Calculations on the Ta-V compound Ta2V (Cmcm) with DFT (r2SCAN) yield a N(E_F) with SOC of 0.52 per eV per atom and a cohesive energy per atom with spin-orbit coupling (SOC) of 6.58 eV per atom.
With DFT (r2SCAN), we obtain for Ti3NiPt2GaAl2 (Amm2) a N(E_F) with SOC of 0.27 per eV per atom.
With DFT (r2SCAN), we obtain for Yb2S3 (ytterbium(III) sulfide) (Pnma) a N(E_F) with SOC of 0.87 per eV per atom.
Calculations on Sn5SbSe7 (Cmcm) with r2SCAN+rVV10 yield a N(E_F) with SOC of 0.37 per eV per atom.
Calculations on the Y-Ni-Sn compound Y12Ni6Sn (Im-3) with DFT (r2SCAN) yield a N(E_F) with SOC of 0.85 per eV per atom.
With r2SCAN+rVV10, we obtain for Ti5Te6Se2 (C2/m) a N(E_F) with SOC of 0.37 per eV per atom.
With DFT (r2SCAN), we obtain for hafnium vanadium boride (HfV2B4) (Immm) a N(E_F) with SOC of 0.18 per eV per atom and a cohesive energy per atom with spin-orbit coupling (SOC) of 6.61 eV per atom.
Calculations on the La-Pd-Bi compound LaPd7Bi2 (I4/mmm) with DFT (r2SCAN) yield a N(E_F) with SOC of 0.35 per eV per atom.
Calculations on the Zn-Ga-Sn compound Zn4Ga4Sn (C2/m) with DFT (r2SCAN) yield a N(E_F) with SOC of 0.31 per eV per atom.
With DFT (r2SCAN), we obtain for Sc2MgPt4Al (P4/mmm) a N(E_F) with SOC of 0.36 per eV per atom and a cohesive energy per atom with spin-orbit coupling (SOC) of 5.37 eV per atom.
Calculations on the La-Ir-Pd-Sn compound LaIrPdSn2 (P4/nmm) with DFT (r2SCAN) yield a N(E_F) with SOC of 0.45 per eV per atom.
Calculations on the Ti-Nb-Pt compound Ti4Nb4Pt (Fmmm) with DFT (r2SCAN) yield a N(E_F) with SOC of 1.00 per eV per atom and a cohesive energy per atom with spin-orbit coupling (SOC) of 5.68 eV per atom.
Calculations on CaMgAgAu (F-43m) with DFT (r2SCAN) yield a N(E_F) with SOC of 0.40 per eV per atom.
Calculations on Au4Sb2Te3 (C2/m) with r2SCAN+rVV10 yield a N(E_F) with SOC of 0.47 per eV per atom.
Calculations on the Hf-Ti-Pt compound Hf3Ti2Pt3 (P6_3/mcm) with DFT (r2SCAN) yield a N(E_F) with SOC of 0.60 per eV per atom and a cohesive energy per atom with spin-orbit coupling (SOC) of 6.36 eV per atom.
Calculations on AuSb2Se (C2/m) with DFT (r2SCAN) yield a N(E_F) with SOC of 0.51 per eV per atom.